Simulation summary

GGA-PBEsol predicts that BaCdIn3 (I4mm) has a compression modulus of 42 GPa.